First-principles data

At the SevenNet-0 (machine-learned potential) level, RuRh3 [P4/mmm, #123] shows an enthalpy of formation of 0.03 eV per atom.

According to DFT-HSE06, a neutral Ca-site vacancy in Ca3SiO5 [P6_3mc, #186] (36-atom cell, from the pure elements) has an E_form of 7.92 eV.

According to DFT-PBEsol, the (101) surface plane of Sr2CaAu2 [P4/mbm, #127] (11.8 Å film) has a specific surface energy of 0.73 J m⁻².

According to DFT (LDA), a sheet of TaSn4S5Se5 [Cm] (1 layer) has a N(E) within ~0.2 eV of EF of 0.116 states/eV per atom.

According to TM, a slab cut parallel to the (110) plane of TaAu2Cu (about 8 Å thick) has a work function of 4.61 eV.

According to WC, neutral antisite Co on the Sb sublattice in CoSb2O6 [P-31m, #162] (27-atom cell, from the pure elements) (remark: not the ground state) has an E_form of 1.13 eV.

According to DFT-PBEsol, a Mg-for-Hf substitution in rock-salt HfN [Fm-3m, #225] (1 in 27) has a N(E) within ~0.4 eV of EF of 0.261 states/eV per atom.

At the PET-MAD-S 1.6 (machine-learned potential) level, Sc4ZrN4 [I4/m, #87] shows a single-crystal elastic constant C44 of 134.7 GPa, a ν_VRH of 0.182, an aggregate compressional wave velocity VP of 8.685 km/s, a polycrystalline transverse sound velocity of 5.415 km/s and a θD^el of 758.2 K.